Simulation summary

compound & space group & case & functional & remark & result \\
\hline
CaMn$_{4}$Al$_{8}$ & Immm, No. 71 & - & r2SCAN & not the ground state; doubtful & a 4.885 Å; b lattice parameter 8.779 Å; lattice constant c 8.779 Å \\
LaYBC$_{2}$ & I4mm, No. 107 & La$_{Y}^{×}$, 25-atom simulation cell, with respect to the elemental phases & r²SCAN+SOC & - & energy of formation 0.11 eV \\
(11$\bar{2}$0)-oriented PtNi$_{2}$Cu$_{3}$ surface & P3m1, No. 156 & film 7.8 angstroms in thickness & HISS & doubtful: the run may have ended in a false, metastable or unconverged electronic or spin state & magnetic moment per atom 0.32 Bohr magnetons per atom \\
EuAl$_{2}$Ge$_{2}$ & P$\bar{3}$m1, No. 164 & - & HSE06 & - & D(E) averaged from about 0.2 eV below to about 0.2 eV above E$_{F}$ 0.103 states/eV per atom; spin polarization near E$_{F}$ 43.35 %; largest single-site spin moment (m$_{max}$) 6.920 μB \\
Y$_{3}$Ru$_{2}$In & P4/mmm, No. 123 & - & PET-OMat-S (machine-learned potential) & - & enthalpy of formation -0.42 eV per atom \\
(10$\bar{1}$0)-oriented Mn$_{5}$Ir surface & P$\bar{6}$2m, No. 189 & film 11.3 angstroms in thickness & HISS & - & theoretical energy gap 0.00 eV \\
(100)-oriented CuIrS$_{2}$ surface & P2/m, No. 10 & film 17.7 angstroms in thickness & MVS & - & theoretical lowest direct band-gap energy E$_{dir}$ 1.084 eV \\
U2SbN2 & P-3m1 & - & LDA & - & theoretical energy gap 0.00 eV \\
Nb$_{2}$TaVGe$_{4}$Sb$_{4}$ & I4mm, No. 107 & - & LAK & - & D(E) averaged from about 0.4 eV below to about 0.4 eV above E$_{F}$ 0.242 states/eV per atom \\
Hg$_{7}$SeTe$_{6}$ & Cm, No. 8 & Hg$_{Te}^{×}$ (site 4 of 6), 42-atom simulation cell, with respect to the elemental phases & PBEsol & doubtful & energy of formation 1.51 eV \\
YAlO$_{3}$ perovskite & - & - & HLE16 & - & harmonic mean of the directional hole effective masses 1.350 m₀ \\
HfCoAl$_{2}$ & P4/mmm, No. 123 & Ti$_{Hf}$, substitution level 1/8 & PBEsol & - & D(E) averaged from about 0.4 eV below to about 0.4 eV above E$_{F}$ 0.667 states/eV per atom; spin polarization near E$_{F}$ -0.73 %; largest single-site spin moment (m$_{max}$) 0.283 μB \\
(100)-oriented MgLaAgSi$_{2}$ surface & I$\bar{4}$m2, No. 119 & film 8.5 angstroms in thickness & r2SCAN & - & electron work function 3.68 eV \\
HfZr$_{2}$Zn$_{3}$ & P4/mmm, No. 123 & - & vdW-DF-C09 & - & theoretical energy gap 0.00 eV \\
Pb$_{5}$S$_{3}$Se$_{2}$ & C2/m, No. 12 & N$_{S}$ (site 1 of 2), substitution level 1/9 & r2SCAN & doubtful: it includes the strain energy of another functional's geometry & energy of substitution 3.88 eV \\
HfNbO4 & P-421m & N substituting for O (next to 2 Hf and 1 Nb), 1 in 16 & SevenNet-l3i5 (machine-learned potential) & - & energy of substitution 2.66 eV \\